Task: estimate the r²SCAN ΔSCF on r²SCAN+rVV10 geometries result for a surface Mo atom (bonded to 10 Mo, and to 2 C and W of the adsorbate; 0.1 Å above the adsorbate-free surface's top heavy atom) beside intact adsorbed W(CO)6 on bare Mo(110) (coverage 0.89 per nm²) (remark: its lab check passed, but had no case like this; partly dissociated, with a bond stretched by over 18%).
Answer: core-level Mo 3d5/2 binding energy (from the Fermi level, calibrated to one measured line) 227.91 eV, core-level Mo 3d5/2 binding-energy shift (relative to the substrate's own line) 0.01 eV, initial-state part of the Mo 3d5/2 shift (relative to the substrate's own line) 0.07 eV and final-state (screening) part of the Mo 3d5/2 shift (relative to the substrate's own line) -0.06 eV

Q: What does r²SCAN ΔSCF give for a Mo atom (bonded to 14 Mo at 2.71 to 3.17 Å; 4.4 Å into the electrode from the electrode's outer plane) in a stack of Al₂O₃ (amorphous) between the (110) faces of two molybdenum electrodes (remark: atoms' shifts narrowly missed their lab check; one small model of the interface; the stack has a lower, rebuilt form)?
A: The core-level Mo 3d5/2 binding energy (from the Fermi level, calibrated to one measured line) is 228.09 eV and the core-level Mo 3d binding-energy shift (relative to the mean line inside the electrode) is 0.01 eV.